1. amorphous oxide of In and Zn in the atomic ratio 1:2, In atom (bonded to 6 O; 2.71 Å from the defect) at interstitial H (charge +1; as a hydroxyl; nearest metals In at 2.5 Å, In at 2.5 Å, In at 2.6 Å, In at 2.7 Å and In at 3.5 Å): r2SCAN (remark: not checked against measurements; a learned potential made the glass; includes a lasting rearrangement of the glass; without the cell's charged background, about 0.2 eV higher per unit of positive charge; with the core hole its sign may differ) In 1s binding energy shift without final-state effects, relative to the In average in the defect-free film 0.33 eV, In 1s binding energy shift without final-state effects, relative to the same atom in the absence of the defect 0.35 eV
2. cleavage of the Si–Cl bond in Si(SiH₃)₃–Cl (a cluster model of halogen-etched silicon) by HF in aqueous solution, 6 further explicit waters, etchant at 1 mol/L, associative path: ωB97M-V/SMD//B3LYP-D4 (remark: this method missed its lab check; rough, as its top isn't a saddle) largest free energy barrier at 25 °C measured from the reactants or any preceding minimum 30.8 kJ/mol, log10 of the Eyring rate constant per bond (s⁻¹) at 25 °C and 1 M etchant 7.4, dilute-limit log k at 25 °C (k = second-order Eyring rate constant per bond in M⁻¹ s⁻¹) 7.4
3. 4H-SiC (space group P6₃mc), Hᵢ–Oᵢ center, net spin 1 μB at charge 0 and 0 μB at charge -1, in a metastable form at charge -1: HSE06 (remark: one charge is never the lowest (negative U); one charge would lose its carrier to a band; from an extrapolated curve; such barriers missed their lab check, and real ones can be far lower) Marcus-theory energy barrier to electron capture, initial charge 0 0.14 eV
4. β-Si₃N₄(0001) surface terminated with 6.0 NH₂ and 6.0 NH per nm², band of the antisymmetric N-H stretch of NH2 bonded to Hf (one mode per cell) at the reacting site before the step N-Hf(NH2)(NMe2)2* + NH3 → N-Hf(NH2)2(NMe2)* + HNMe2 (earlier: Hf(NMe2)4 binds at N-H and loses NMe2 as HNMe2, then NH3 replaces the grafted group's NMe2 with NH2, releasing HNMe2), 1.5 nm² cell: rev-vdW-DF2 (remark: such values missed their lab check in r2SCAN+rVV10) ν̃_harm 3450 cm^-1
5. near-interface Ge dangling-bond defect backed by one Ge and two Si at SiO₂ on relaxed Si₀.₅Ge₀.₅(001), 0.5 Å into the Si0.5Ge0.5 from interface 2, total charge 0, reaction: Ge• + HCl → Ge-Cl + H: r2SCAN+rVV10 (remark: one path at one site in one model; the released atom ends up bonded, not free; not checked against measurements) ΔE_rxn -0.70 eV
6. amorphous oxide of In and Ga in the atomic ratio 1:2, O atom (bonded to 3 In; 3.39 Å from the defect) at interstitial H (charge +1; as a hydroxyl; nearest metals Ga at 2.3 Å, In at 2.7 Å, Ga at 3.1 Å, In at 3.3 Å and Ga at 3.3 Å): r2SCAN (remark: not checked against measurements; a learned potential made the glass; without the cell's charged background, about 0.2 eV higher per unit of positive charge; with the core hole its sign may differ) O 1s binding energy shift without final-state effects, relative to the O average in the defect-free film -0.57 eV, O 1s binding energy shift without final-state effects, relative to the same atom in the absence of the defect -0.04 eV
7. protonolysis reaction AlH₂Cl(g) + H₂(g) → AlH₃(g) + HCl(g): collision-limit rate theory on PBE0-D3(BJ)//ωB97X-D3(BJ) (remark: the same calculation in ωB97M-V missed its lab check on rates; no saddle was found, and the real rate may be far lower) decadic logarithm of an upper limit on the reaction rate constant in cm³ per molecule per second at 100 °C in the high-pressure limit -29.7, decadic logarithm of an upper limit on the reaction rate constant in cm³ per molecule per second at 200 °C in the high-pressure limit -25.2, decadic logarithm of an upper limit on the reaction rate constant in cm³ per molecule per second at 300 °C in the high-pressure limit -22.3, decadic logarithm of an upper limit on the reaction rate constant in cm³ per molecule per second at 400 °C in the high-pressure limit -20.3
8. stibnite (Sb₂S₃), Tiᵢ defect: HSE06 (remark: the guest may have taken a host atom's site; this charge state isn't settled) minimum Ti–S interatomic distance in charge state 0 2.26 Å, minimum Ti–S interatomic distance in charge state -2 2.25 Å
9. O vacancy with 2 N in place of 2 O beside it near the interface of orthorhombic Hf0.5Zr0.5O2(100) on amorphous Al2O3, 0.7 Å into the amorphous Al2O3 from interface 1: HSE06 (remark: one site in one model; the glass itself may hold the carrier; this method missed its lab check) position of the 0/-1 level above the valence-band top of orthorhombic Hf₀.₅Zr₀.₅O₂ 5.42 eV, position of the -1/-2 level above the valence-band top of orthorhombic Hf₀.₅Zr₀.₅O₂ 5.50 eV
10. amorphous AlOF, ligand transfer F* + GaCl3 → Cl* + GaFCl2, which hands Cl to a top Al atom (originally bonded to 4 F and 2 O), 1.39 nm² cell: r2SCAN+rVV10 (remark: one site of one small amorphous model; the starting site has a lower form) ZPE correction to the adsorption energy before reaction 0.03 eV, ΔZPE of reaction (separated reactants → separated products) -0.01 eV
11. monoclinic HfO₂(-111) hydroxylated to 2.3 terminal OH/nm² and 2.3 bridging OH/nm², reaction O-H* + GaCl3 → O-GaCl2* + HCl (first ligand exchange), 1.31 nm² cell: HSE06-D3(BJ)//r2SCAN+rVV10 (remark: not checked against measurements) pre-reaction adsorption energy (negative = energetically favorable) -2.81 eV, energy of the separated products relative to the separated reactants -1.41 eV, energy change on going from infinitely separated reactants to surface-bound products, before any desorb -2.00 eV, desorption energy of the gas-phase product 0.59 eV
12. cubic BAs (space group F-43m), As on B's site, net spin 1 μB at charge +1 and 0 μB at charge 0: DD-r2SCAN (remark: such values missed their lab check) PL FWHM (0 K, electron capture, initial charge +1) 0.10 eV, full width at half maximum of the emission band at 0 K for hole capture at charge 0 0.10 eV
13. gas-phase protolysis Mo(CH2CHCH2)Cp(CO)2 + H2O2 → Mo(OOH)Cp(CO)2 + CH3CHCH2: PW6B95-D3(BJ)//ωB97X-D3(BJ) (remark: the same calculation in ωB97M-V missed its lab check on activation energies; part of the path wasn't followed, so the barrier may be higher) enthalpy of activation at 298 K (singlet pathway, from separated reactants) 91.6 kJ/mol
14. MoO₂Br₂* → MoO₂Br* + Br* on I-precovered, Si-terminated tetragonal MoSi₂(112) (5.6 I/nm²), 1.24 nm² cell: RPBE//rev-vdW-DF2 (remark: the surface itself rearranges; the layer rearranges into a higher form than its reference, and a lower one may exist; the search may have missed a lower arrangement of the layer; the reactant is unbound in this method, so this means little) activation barrier relative to the adsorbed reactant 1.16 eV
15. fivefold site of GaF₃(01-12), reaction Ga(C2H5)* + F* + C2H6(g) → Ga(C2H5)2* + HF(g) at a top Ga atom (originally bonded to 5 F), 2.01 nm² cell: HSE06-D3(BJ)//r2SCAN+rVV10 (remark: not checked against measurements; a state may be metastable) reaction energy of the ligand's uptake 1.94 eV
16. interstitial Ru in amorphous TiSi₂O₆, charge 0, mean over cells: HSE06 on r2SCAN geometries (remark: not checked against measurements; a learned potential made the glass; an electronic state is unsure; charge or spin leaves the guest in some cells; a saddle is unconfirmed; a lower path may be missing) Em (10 Å, from lowest-energy site) 1.71 eV
17. cubic CoSi₂ (space group Fm-3m), unsupported 1.13-nm-thick nanosheet with (110) faces, made, 6 atomic layers, with 5 N atoms/nm² adsorbed in an ordered layer on the top face, 300 K, current along [1-10]: RPBE on rescaled r2SCAN geometries (remark: not checked against measurements) ballistic conductance per unit width for a Fermi level shift of -0.2 eV 8.13 G₀/nm, ballistic conductance per unit width for a Fermi level shift of -0.1 eV 7.66 G₀/nm, ballistic conductance per unit width for a Fermi level shift of +0.1 eV 7.24 G₀/nm, ballistic conductance per unit width for a Fermi level shift of +0.2 eV 7.55 G₀/nm
18. In-Ga-Zn oxide (amorphous, 10:1:1 metal atomic ratio), Ga atom (with a share of the trapped electrons; neighbours O at 1.82, 1.85 and 1.88 Å; nearest metal In at 2.69 Å; 4.02 Å from the defect) at interstitial H (charge -1; as a hydroxyl; nearest metals In at 2.6 Å, In at 2.6 Å, In at 2.8 Å, In at 2.9 Å and Zn at 2.9 Å): r2SCAN (remark: a learned potential made the glass; metals trap two of the electrons, and in HSE06 such forms are almost never as stable as charge +1; includes a lasting rearrangement of the glass) increase in s-electron count within the atomic sphere relative to the same atom without the defect 0.05
19. c-Si, Au(Si)–In(Si) center, charge -1, spin 1/2, about Cs symmetry, nucleus: Si with 4 Si at 2.36 Å, 3.82 Å from the atom with the most spin, mean of 2 alike: HSE06 N↑ − N↓ in the atom's Voronoi cell 0.030 electrons, integrated s spin density inside the atomic PAW sphere 0.003 electrons, net p-electron spin within the atom's projector augmented-wave sphere 0.011 electrons, Nd↑ − Nd↓ in the atom's PAW sphere 0.001 electrons
20. beta-Ga₂O₃, Al(Ga)–Be(Ga) center, charge 0, spin 1/2, on the Ga site with 4 O at a mean 1.84 Å and the Ga site with 6 O at a mean 2.00 Å, about C1 symmetry, nucleus: Ga with 6 O at 1.92 to 2.08 Å, 2.08 Å from the atom with the most spin, the lower in isotropic coupling's size of 2 such: HSE06 ⁶⁹Ga nuclear quadrupole coupling eQV_zz/h 20.2 MHz, ηQ 0.20, N↑ − N↓ in the atom's Voronoi cell -0.007 electrons, integrated s spin density inside the atomic PAW sphere -0.003 electrons, net p-electron spin within the atom's projector augmented-wave sphere -0.006 electrons
21. gas-phase dissociation InMe2(SiCl3) → InMe2 + SiCl3: CCSD(T)//ωB97X-D3(BJ) (remark: not checked against measurements) BDE(0 K) 2.85 eV
22. amorphous In-Ga-Zn oxide (In:Ga:Zn = 1:4:1), O atom (of a hydroxyl; neighbours Ga at 1.87 Å (which has 4 O), In at 2.37 Å (6 O); H at 0.970 Å; 0.97 Å from the defect) at interstitial H (charge -1; as a hydroxyl; nearest metals Ga at 2.4 Å, In at 2.7 Å, Ga at 3.0 Å, Ga at 3.3 Å and Ga at 3.4 Å): HSE06 ΔSCF on r2SCAN geometries (remark: a learned potential made the glass; metals trap two of the electrons, and in HSE06 such forms are almost never as stable as charge +1; includes a lasting rearrangement of the glass; without the cell's charged background, about 0.2 eV higher per unit of positive charge) O 1s BE shift vs. mean O BE of the defect-free film 1.30 eV
23. O vacancy with added 2 Cl near the interface of SiO2 on Si(001) (model 2), 0.8 Å into the Si from interface 1: r2SCAN (remark: one site in one model; a metastable level in HSE06; the passivant doesn't stay bonded at the defect; the same calculation in HSE06 missed its lab check) Fermi energy relative to the Si VBM at which charge states -1 and -2 are equally stable 0.56 eV
24. ordered Hf₀.₅Zr₀.₅O₂ (space group Pc), Al(Zr)–Y(Zr) center, polar orthorhombic phase, Hf and Zr in alternate (001) planes, charge -1, spin 1/2, about C1 symmetry, nucleus: O with 1 Hf at 2.05 Å, 1 Zr at 2.12 Å and 1 Y at 2.14 Å, 2.93 Å from the atom with the most spin: r2SCAN on HSE06 geometries (remark: this charge is never the stable one) oxygen-17 quadrupole coupling constant (QCC) 1.52 MHz, N↑ − N↓ in the atom's Voronoi cell 0.027 electrons
25. amorphous oxide of Ga and Zn in the atomic ratio 1:2, O atom (bonded to 4 Zn; 3.53 Å from the defect) at interstitial H (charge -1; as H on metal; nearest metals Zn at 1.7 Å, Zn at 1.8 Å, Zn at 1.9 Å, Zn at 2.6 Å and Zn at 3.3 Å): r2SCAN (remark: such values missed their lab check; a learned potential made the glass; usually not the lowest form at this charge) ¹⁷O quadrupole coupling constant (C_Q) -2.70 MHz, asymmetry parameter η of the electric field gradient tensor 0.64
26. trigonal Ta₂C (space group P-3m1), Bi(C) defect: r2SCAN (remark: not checked against measurements) defect formation energy of dissolved Bi, carbon chemical potential from diamond, Bi from its bulk 11.39 eV
27. mixed H/Br-terminated Ge(110), made from the one-H-per-top-Ge-atom surface by replacing 8.8 H per nm² with Br, reaction H(surface) + HBr(g) → Br(surface) + H2(g), 1.36 nm² cell: r2SCAN+rVV10 (remark: this method missed its lab check on metals; a rebuilt layer, which a real surface needn't reach) average reaction energy from zero to this coverage -0.63 eV, mean energy of reaction for raising the coverage from 6.6 per nm² to this value -0.34 eV
28. reaction Al(CH3)* → Al* + CH3* on Al-terminated D023-ZrAl3(110): harmonic transition-state theory on r2SCAN+rVV10//rev-vdW-DF2 (remark: the same calculation in rev-vdW-DF2 missed its lab check on barriers) log10 of the forward rate constant in s⁻¹ at 200 °C 2.8, log10 of the forward rate constant in s⁻¹ at 300 °C 4.4, log10 of the forward rate constant in s⁻¹ at 400 °C 5.5, 300 °C reverse rate constant per site at unit coverages, log10(k/s⁻¹) 6.5
29. SiO₂, struck Si lattice atom, α-quartz structure, bonded to 4 O, 180-atom cell at 0 K, kicked about 3° off [0001], 42° from pointing at a bonded neighbour, on a line that passes 0.9 Å from the O atom 4.3 Å ahead, one trajectory after a recoil of 46.9 eV: r2SCAN molecular dynamics displacement of the primary knock-on atom from its lattice site at 414.99 fs 4.97 Å
30. θ-TaN(0001), with a full layer of NH in the places of the next N, surface N atom (bonded to 3 Ta, and to Si of the adsorbate; 0.1 Å above the adsorbate-free surface's top heavy atom) beside the adsorbed product of the step N-H* + SiMe3(NMe2) → N-SiMe3* + HNMe2, coverage 1.12 per nm²: RPBE ΔSCF on r2SCAN+rVV10 geometries (remark: its lab check passed, but had no case like this; an idealized termination; the program warned about the relaxation's electronic state; the slab is probably too thin, so it may be 0.4 eV off; the product may have lower forms) N 1s binding energy (referenced to the Fermi level, calibrated to one measured line) 396.22 eV, N 1s binding energy shift relative to the substrate peak -1.80 eV
31. first transition state in the aqueous cleavage of the Si-C bond of Si(OH)3-CH2F (a cluster model of a low-k film, as made or after a plasma) by water, 3 further explicit waters, in pure water, associative path; at this point: Si-O forms and 2 H transfers: ωB97M-V/SMD//B3LYP-D4 Wiberg index of the scissile Si–C bond to the leaving group 0.70, central Si atomic charge (IAO) 1.77 e, net atomic charge of the leaving C from IAO population analysis -0.39 e, Si-O Wiberg bond order (forming bond) 0.49
32. the aqueous cleavage of the Zr-N bond of Zr(OH)3-NHZr(OH)3 (a cluster model of the oxidised surface of a nitride of Zr) by H3PO4, 3 further explicit waters, etchant at 1 mol/L, a path on which the metal first binds the new group: PBE0-D3(BJ)/SMD//B3LYP-D4 (remark: this method missed its lab check; the metal has fewer neighbors than in many solids, so may react far more easily than its film; the metal may hold too few waters; ωB97M-V's barriers on metals are below measured ones; forms with a further bridge, which can be much lower, were left out) Gibbs free energy barrier at 25 °C (largest rise from the reactants or any preceding minimum, including off-path minima) 61.5 kJ/mol, log10 of the Eyring rate constant per bond (s⁻¹) at 25 °C and 1 M etchant 2.0